DFT results

According to r2SCAN with HSE06 band edges, a substitutional Ga impurity at the C site in 4H-SiC (site 2b at 1/3 2/3 0.44) (remark: further charges may be stable) has an unpaired-spin count for q = +3 of 2, an unpaired-spin count for q = 0 of 1 and an unpaired-spin count for q = -1 of 0.00.
At the r2SCAN with HSE06 band edges level, a substitutional Ba impurity at the Cs site in CsNO₂ (P3₁21) (remark: further charges may be stable) shows an unpaired-spin count for q = +1 of 0.00 and an unpaired-spin count for q = 0 of 1.
At the r2SCAN with HSE06 band edges level, antisite Se on the Zn sublattice in MgZn₇Se₈ (F4̄3m) (site 4b at 0.5 0.5 0.5) shows an unpaired-spin count for q = +2 of 0.00, an unpaired-spin count for q = +1 of 1, an unpaired-spin count for q = 0 of 0.00, an unpaired-spin count for q = -1 of 1 and an unpaired-spin count for q = -2 of 0.00.
At the r2SCAN with HSE06 band edges level, a vacancy on the Si sublattice in NaLi₃SiO₄ (I4₁/a) (remark: further charges may be stable) shows an unpaired-spin count for q = +3 of 1, an unpaired-spin count for q = +2 of 0.00, an unpaired-spin count for q = +1 of 1, an unpaired-spin count for q = 0 of 0.00, an unpaired-spin count for q = -1 of 1 and an unpaired-spin count for q = -2 of 0.00.
At the r2SCAN+rVV10 with HSE06 band edges level, Ni on Ge's site in GeSb4S7 (P21/m) (remark: further charges may be stable) shows an unpaired-spin count for q = 0 of 2, an unpaired-spin count for q = -1 of 1 and an unpaired-spin count for q = -2 of 0.00.
At the r2SCAN with HSE06 band edges level, N on O's site in UO2Cl2 (Pnma) (site 4c at 0.33 0.25 0.29) (remark: further charges may be stable) shows an unpaired-spin count for q = +3 of 0.00, an unpaired-spin count for q = +2 of 1, an unpaired-spin count for q = 0 of 1 and an unpaired-spin count for q = -1 of 0.00.
According to r2SCAN+rVV10 with HSE06 band edges, antisite W on the Se sublattice in 3R-WSe₂ (site 3a at 0 0 0.42) has an unpaired-spin count for q = +2 of 0.00 and an unpaired-spin count for q = +1 of 1.
According to r2SCAN with HSE06 band edges, a vacancy on the Ga sublattice in wurtzite GaAs (P6₃mc) (remark: further charges may be stable) has an unpaired-spin count for q = +1 of 0.00, an unpaired-spin count for q = -2 of 1 and an unpaired-spin count for q = -3 of 0.00.
At the r2SCAN with HSE06 band edges level, a substitutional Sb impurity at the Te site in gamma-TeO₂ shows an unpaired-spin count for q = +1 of 0.00, an unpaired-spin count for q = 0 of 1 and an unpaired-spin count for q = -1 of 0.00.
At the r2SCAN with HSE06 band edges level, a substitutional Cl impurity at the O site in SrSeO₃ (P2₁/m) (site 2e at 0.83 0.25 0.89) shows an unpaired-spin count for q = +1 of 0.00, an unpaired-spin count for q = 0 of 1 and an unpaired-spin count for q = -1 of 0.00.
According to r2SCAN+rVV10 with HSE06 band edges, a vacancy on the In sublattice in Cu₂InAlTe₄ (I4̄) (remark: further charges may be stable) has an unpaired-spin count for q = -1 of 0.00, an unpaired-spin count for q = -2 of 1 and an unpaired-spin count for q = -3 of 0.00.
According to r2SCAN+rVV10 with HSE06 band edges, a substitutional vanadium impurity at the Cu site in CuHg₂AlSe₄ (I4̄) (remark: further charges may be stable) has an unpaired-spin count for q = +2 of 2 and an unpaired-spin count for q = +1 of 3.